Simulation summary

* HfZr2SnSe8 [P-3m1], In on the Hf site (InHf), 1-in-4 replacement: vdW-DF3-opt2 substitutional energy 3.69 eV
* Li2BaCaP2 [P-3m1], Rb substituting for Ba, 1 in 4: vdW-DF3-opt1 substitutional energy 2.08 eV
* RuPt12Pd3 [P4/mmm], Cu on the Pt site (CuPt) (site 3 of 5), 1-in-24 replacement: PBEsol substitutional energy -0.22 eV
* SrPtZn [P-6m2], Hg substituting for Zn, 1 in 8: PET-OMat-S (machine-learned potential) substitutional energy 0.39 eV
* Ba4Mg3Zn [P4/mmm], In substituting for Zn, 1 in 4: PET-MAD-S 1.6 (machine-learned potential) substitutional energy -0.88 eV
* YRh4Ge2 [P42/mnm], Pt on the Rh site (PtRh), 1-in-16 replacement: HSE06 (remark: doubtful: it includes the strain energy of another functional's geometry) substitutional energy -0.19 eV
* LiAlSi [F-43m], As on the Si site (AsSi), 1-in-16 replacement: r2SCAN+SOC substitutional energy -0.44 eV
* PdNb2S6 [C2/m], Te on the S site (TeS) (site 2 of 3), 1-in-18 replacement: r2SCAN+D3(BJ)-ATM substitutional energy 1.08 eV
* HfZr4TiN6 [P3m1], Sn on the Zr site (SnZr) (site 1 of 4), 1-in-16 replacement: PET-OMAD-S (machine-learned potential) substitutional energy 6.23 eV
* TiGeSe6 [P-1], Zr on the Ti site (ZrTi), 1-in-4 replacement: PBEsol (remark: doubtful: it includes the strain energy of another functional's geometry) substitutional energy -0.50 eV
* β-ZnP2 [P21/c], Cl substituting for P (site 3 of 4), 1 in 16: r2SCAN substitutional energy 0.61 eV
* Cu2HgSnTe4 [I-42m], Ni substituting for Sn, 1 in 4: PBEsol (remark: doubtful) substitutional energy 0.81 eV
* Ga8P3As2Sb3 [P3m1], Sn on the Ga site (SnGa) (next to 1 P and 3 Sb), 1-in-24 replacement: SevenNet-l3i5 (machine-learned potential) substitutional energy 0.68 eV
* VPt2Se4Te2 [C2/m], Bi substituting for Te, 1 in 6: optB88-vdW (remark: doubtful: it includes the strain energy of another functional's geometry) substitutional energy 0.08 eV
* CdHg3Te4 [P-4m2], Zn on the Hg site (ZnHg) (site 2 of 2), 1-in-12 replacement: HSE06 (remark: doubtful: it includes the strain energy of another functional's geometry) substitutional energy -0.61 eV
* Rb2PtBr2I4 [I4/mmm], Se on the Br site (SeBr), 1-in-8 replacement: r2SCAN+D3(BJ) substitutional energy 1.93 eV